First-principles data

pristine W(110), reaction Mo(cht)(CO)3 → Mo(cht)(CO)2* + CO* (Mo(cht)(CO)3 = tricarbonyl(cycloheptatriene)molybdenum) at a full inhibitor layer of bis(dimethylamino)dimethylsilane (bound by SiMe2(NMe2)2 → SiC4H12N* + C2H6N*; 1.3 per nm²), 1.48 nm² cell, gas at 10 Pa by transition-state theory on optB88-vdW//r2SCAN+rVV10 (remark: not checked against measurements; from a constrained structure, not a true saddle; the inhibitors move aside, over an unknown barrier; the rate leaves out the wait in a deeper state, so may be far too fast; the top may be a constrained point on the way into the layer; with estimated vibrations) → Arrhenius activation energy for reaction from the adsorbed state (250 °C) 1.90 eV, log k (base 10, k in s⁻¹) for the surface reaction from the adsorbed state at 250 °C -9.0, log10 of the probability of reaction per gas-surface collision at 250 °C -20.9
c-Si, Ti interstitial (Ti(i)), in its lowest form at each charge by r²SCAN (remark: one charge would lose its carrier to a band) → trap level E_t − E_v (2+/+) -0.11 eV, d(E_T − E_V)/dp, +2/+1 level -11 meV/GPa, rate of change with pressure of E_C − E_T for the (+2/+1) level -7 meV/GPa; vs measured: Si (Fd-3m): defect level above the valence band 0.29 eV (for Ti, double donor, interstitial Ti, trap H180, apparent activation energy, DLTS)
TaC in Fm-3m, decohesion between adjacent (110) planes, with a stepped cut in a cell of 4.46 × 6.31 Å by RPBE on rescaled r2SCAN geometries (remark: not checked against measurements; may be of another magnetic state; may depend on the slab's thickness) → Griffith work of fracture after relaxation (both fracture surfaces together, lowest-energy structure identified by r2SCAN) 4.26 J m⁻²
gaseous Mo(PMe3)2, name: bis(trimethylphosphine)molybdenum by ωB97X-D3(BJ) → zero-point energy 6.253 eV
beta-Si3N4, H-vacancy pair (H(i)–Va(N)), charge -2, on the N site with 3 Si at 1.73 to 1.74 Å, atom: N with 3 Si at 1.69 to 1.95 Å, 2.5 Å from the defect by PBEsol ΔSCF on r2SCAN geometries (remark: such values missed their lab check) → N 1s BE shift referenced to the same crystallographic site in the pristine host -2.01 eV, N 1s XPS chemical shift vs. the mean of all nitrogen sites in the defect-free crystal -1.92 eV
4H-SiC in P63mc, Al on Si's site next to interstitial F, 4H polytype, charge 0, Cs symmetry, local vibrational mode: the 2nd highest of 4, mostly of atoms other than the defect's F and Al, in a phonon gap by RPBE at r2SCAN's lattice (remark: its lab check passed, but had no case like this) → vibrational frequency in the harmonic approximation 702 cm-1
loss of CH3 from Al(CH3CH(CH2)CH3)(CH3)* to give Al(CH3CH(CH2)CH3)* and CH3* on the Al-terminated (110) surface of Al3Ti by harmonic transition-state theory on r2SCAN+rVV10//rev-vdW-DF2 (remark: the same calculation in rev-vdW-DF2 missed its lab check on barriers; no saddle, as the path falls straight to the products) → log10(k_f/s⁻¹) at 200 °C 11.8, log10(k_f/s⁻¹) at 300 °C 11.9, log10(k_f/s⁻¹) at 400 °C 11.9, log10 of the reverse rate constant in s⁻¹ at 300 °C, per site at unit coverages 11.7
fluorinated (10-10) facet of wurtzite-phase ZnO carrying 11.9 F per square nanometre, reaction Zn* + 2 F* + 2 HNMe2(g) → Zn vacancy + Zn(NMe2)2(g) + 2 HF(g) at a top Zn atom (originally bonded to 4 F and 1 O), 1.34 nm² cell by rev-vdW-DF2//r2SCAN+rVV10 (remark: r2SCAN+rVV10 missed its lab check on which materials etch; the last uptake includes an O atom's return to its site; the surface is metastable, as it has a lower form) → energy of the overall reaction per atom removed 3.36 eV
amorphous HfO2 with 6.7 OH groups/nm², Cl atom (bonded to Hf; accepting an H bond from O; one of 3 alike) of intact adsorbed HfCl4, coverage 0.84 per nm² by r2SCAN ΔSCF on r2SCAN+rVV10 geometries (remark: its lab check passed, but had no case like this; one small patch, and a learned potential made the glass) → Cl 2p3/2 XPS peak position on a binding-energy scale zeroed at the adsorbate-free surface's vacuum level and calibrated with one measured line 203.07 eV
Ru in P6_3/mmc, interstitial H (H(i)) diffusion, no tunneling, in the fastest direction, along [001], under 1 bar of H2, as if the solution stayed dilute and no compound formed by RPBE + harmonic transition-state theory on rescaled r2SCAN geometries and vibrations (remark: the same calculation in r2SCAN missed its lab check on activation energies) → log₁₀[Φ/(atoms m⁻¹ s⁻¹)] at 100 °C 6.3, log₁₀[Φ/(atoms m⁻¹ s⁻¹)] at 400 °C 12.1, log₁₀[Φ/(atoms m⁻¹ s⁻¹)] at 800 °C 14.7
amorphous In-Ga-Zn oxide (In:Ga:Zn = 10:1:1), Ga atom (bonded to 4 O; 2.92 Å from the defect) at interstitial H (charge -1; as H on metal; nearest metals In at 1.8 Å, In at 2.1 Å, Ga at 2.9 Å, In at 3.6 Å and In at 3.7 Å) by HSE06 on r2SCAN geometries (remark: such values missed their lab check; a learned potential made the glass; usually not the lowest form at this charge) → ⁷¹Ga quadrupole coupling C_Q (eQV_zz/h) 22.4 MHz
Ga3≡N• dangling bond near the SiO2/polar GaN interfaces, 0.9 Å into the GaN from interface 2, the N face, (000-1), of GaN against SiO2, total charge +1, reaction: N-H + H on an anion → bare N + H2 by HISS (remark: one path at one site in one model; more than one step, with one saddle converged; a lower spin state wasn't relaxed; not checked against measurements) → ΔE of the transition state vs. lone neutral DB, free H2 and one hole at E_VBM(GaN) 0.34 eV
the gas-phase dissociation SnMe2I⁺ → SnMe2⁺ + I by ωB97M-V//ωB97X-D3(BJ) (remark: not checked against measurements) → E_diss at 0 K 2.60 eV
Rb + Au system (two neutral atoms in free space), lowest electronic state found, head-on collision, by centre-of-mass energy by scalar-relativistic LDA (remark: not checked against measurements) → distance of closest approach at 1 eV 1.982 angstrom, distance of closest approach at 3 eV 1.884 angstrom, distance of closest approach at 10 eV 1.693 angstrom, distance of closest approach at 30 eV 1.464 angstrom, distance of closest approach at 100 eV 1.194 angstrom, distance of closest approach at 300 eV 0.955 angstrom
gas-phase dissociative ionization e⁻ + BMe2(OCH2CF3) → BMe(OCH2CF3) + CH3⁺ + 2 e⁻ by PBE0-D3(BJ)//ωB97X-D3(BJ) (remark: not checked against measurements) → thermochemical reaction threshold ΔE(0 K) 14.29 eV
In(NMe2)3 adsorbed on bare Cu(111), coverage 0.67 per nm², intact by vdW-DF2 (remark: the same calculation in r2SCAN+rVV10 missed its lab check; counts from the monomer, though the vapour can be largely dimers) → adsorption energy, negative when adsorption is favourable -1.88 eV
ZnInGaO4 in R3m, Na incorporated on the In sublattice (NaIn), ordered model, charge -2, no free-carrier scattering, 1e20 defects/cm³ by HSE06 (partly with r2SCAN force constants) + T-matrix and Boltzmann transport (remark: the same calculation in r2SCAN missed its lab check on dopants that give free carriers; the defect's scattering is probably a little low; the change in the bonds probably reaches beyond the atoms calculated; the real, disordered material conducts heat much less well) → 300 K lattice thermal conductivity k_⊥c 23.5 W/(m K), κ_ph(300 K) along c 17.6 W/(m K)
gaseous V(OH)⁺, quartet, cation of: hydroxovanadium by ωB97X-D3(BJ) → ω_harm (mode 1 of 3, numbered by increasing wavenumber) 441 cm-1, ω_harm (mode 2 of 3, numbered by increasing wavenumber) 826 cm-1, ω_harm (mode 3 of 3, numbered by increasing wavenumber) 3852 cm-1
TiN(001)/m-ZrO2(010)/TiN(001) stack with 5.5 extra O atoms per nm², O atom (bonded to 3 Zr at 2.08 to 2.24 Å and 1 La at 2.34 Å; bonded to the added La; 4.6 Å into the monoclinic ZrO2(010) from the electrode's outer plane) at La on Zr's site (2.8 Å into the monoclinic ZrO2(010) from the electrode's outer plane) in a stack by r2SCAN ΔSCF (remark: atoms' shifts narrowly missed their lab check; one small model of the interface; includes a wider rearrangement of the stack; the shift's zero is unsure by a few tenths of an eV) → ΔE_B(O 1s) with respect to the mean E_B 3 to 5.5 Å from the metal in monoclinic ZrO2(010) without the defect 0.01 eV
NiAl in Pm-3m, Co on Al's site by GGA-PBEsol → local magnetic moment of the Co defect atom, positive when parallel to the cell's total moment 1.30 μB
oxidation of the Ga–As bond in Ga(OH)2(H2O)-AsH2 (a cluster model of GaAs) by aqueous H2O2 in the presence of H3O⁺, 3 further explicit waters, etchant at 1 mol/L, its parts already together, multistep oxidation by ωB97M-V/C-PCM//B3LYP-D4 (remark: this method missed its lab check; probably too high, as this functional overestimates saddles with a long O-O bond; includes the metal's uptake of water; the metal may hold too few waters) → Gibbs energy of the first transition state relative to the separated reactants (As-O forms, O-O breaks and H transfer, 25 °C) 89.3 kJ/mol
reaction Mo(CH2CHCH2)Cp(CO)2* → Mo(CH2CHCH)Cp(CO)2* + H* on Mo(110) precovered with 1.7 CH2CHCH2 per nm², 1.75 nm² cell by optB88-vdW//rev-vdW-DF2 (remark: the same calculation in rev-vdW-DF2 missed its lab check on clean surfaces' barriers) → E_TS − E(gas-phase reactant) -4.02 eV, TS energy shift, covered minus clean surface, gas-referenced 0.08 eV
the gas-phase dissociative electron attachment e⁻ + ReO2F3 → ReO2F2 + F⁻ by ωB97M-V//ωB97X-D3(BJ) (remark: not checked against measurements) → thermochemical reaction threshold ΔE(0 K) 0.65 eV
Lu-substituted wurtzite AlN (4.17% cation-site substitution), stress-free, one quasi-random Al46Lu2N48 cell, single domain by HSE (remark: not checked against measurements) → piezoelectric stress coefficient e33 1.60 C/m2, piezoelectric stress coefficient e31 -0.62 C/m2, piezoelectric stress coefficient e15 -0.33 C/m2, e31,f -1.14 C/m2
BI2 + Cl⁻ channel of DEA to gaseous BClI2 by PBE0-D3(BJ)//ωB97X-D3(BJ) (remark: not checked against measurements) → thermochemical reaction threshold ΔE(0 K) 1.37 eV
bare TiN(100) slab, C6H6 adsorbed, 1.16 nm² cell by optB88-vdW//r2SCAN+rVV10 (remark: not checked against measurements) → ΔE_ads for the molecularly adsorbed state (negative = stable) -0.77 eV
aqueous cleavage of the B-O bond of B(OH)2-OSi(OH)3 (a cluster model of borosilicate glass) by HF with HCl, 3 further explicit waters, etchant at 1 mol/L, its parts already together, associative path by LC-ωPBE-D3(BJ)/SMD//B3LYP-D4 (remark: this method missed its lab check; the change with temperature is unreliable) → log10 of the Eyring rate constant per bond (s⁻¹) at 80 °C and 1 M preassociated etchant 5.5
α-cristobalite SiO2(101) with 4.9 single silanols per nm², reaction O-H* + GeMe4 → O-GeMe3* + CH4 (first ligand exchange), 1.63 nm² cell by transition-state theory on RPBE//r2SCAN+rVV10 (remark: r2SCAN+rVV10 missed its lab check on barriers) → log10 of the reaction rate per free site (s⁻¹) from the gas phase at 1 Torr and 100 °C -27.0, log10 of the reaction rate per free site (s⁻¹) from the gas phase at 1 Torr and 200 °C -21.1, log10 of the reaction rate per free site (s⁻¹) from the gas phase at 1 Torr and 300 °C -17.2, log10 of the reaction rate per free site (s⁻¹) from the gas phase at 1 Torr and 400 °C -14.4
amorphous gallium-zinc oxide (1:5 Ga:Zn), O atom (bonded to 1 Ga and 2 Zn; 3.39 Å from the defect) at interstitial H (charge -1; as H on metal; nearest metals Ga at 1.6 Å, Zn at 2.0 Å, Zn at 2.8 Å, Zn at 2.9 Å and Zn at 3.1 Å) by HSE06 on r2SCAN geometries (remark: such values missed their lab check; a learned potential made the glass; usually not the lowest form at this charge; includes a lasting rearrangement of the glass) → electric quadrupole coupling constant C_Q of the O-17 nucleus 5.15 MHz
the gas-phase dissociative ionization e⁻ + Ru(CO)2(CNMe) → Ru(CO)2⁺ + CNMe + 2 e⁻, CNMe: methyl isocyanide by CCSD(T)//ωB97X-D3(BJ) (remark: not checked against measurements) → thermochemical reaction threshold ΔE(0 K) 9.52 eV
Al in place of one Ir atom 0.7 Å below the stepped Ir(211) surface by RPBE on rescaled rev-vdW-DF2 geometries (remark: the same calculation in rev-vdW-DF2 missed its lab check on pure metals) → Al_Ir defect formation energy with chemical potentials from solid Al and solid Ir -1.97 eV, segregation energy relative to the equivalent site 4.6 Å below the surface (negative if this site is favored) -0.66 eV
Cu2O(100) with 5.6 bridging OH per 100 Å² (model for the native oxide on copper), reaction O-H* + MoCl5 → O-MoCl4* + HCl at a full inhibitor layer of aniline (bound by aniline + OH* → C6H6N* + H2O; 4.2 per nm²), 1.43 nm² cell, gas at 10 Pa by transition-state theory on HSE06-D3(BJ)//r2SCAN+rVV10 (remark: not checked against measurements; its electronic state is in doubt; the adsorbed precursor is ionized, so this holds only at about one per cell; with estimated vibrations) → log k (base 10, k in s⁻¹) for the surface reaction from the adsorbed state at 400 °C -3.7